Simulation summary

| Formula | System | Functional | Remark | Result |
|---|---|---|---|---|
| V_OH defect (one H inside an O vacancy) in a-In-Sn-Zn-O with In:Sn:Zn = 4:1:1 | 9 sampled electron trap sites, E_F at the CBM | HSE06 (relaxed in HSE06) | a learned potential made the glass; not checked against measurements | share of sites most stable in charge state +1 100 % |
| an O vacancy holding one H in amorphous In-Sn-Zn oxide (In:Sn:Zn = 1:1:1) | 12 sampled sites that can trap electrons, Fermi level at the conduction band minimum | DD-PBE0 | a learned potential made the glass; not checked against measurements | share of sites most stable in charge state +1 92 %; share of sites most stable in charge state -1 8 % |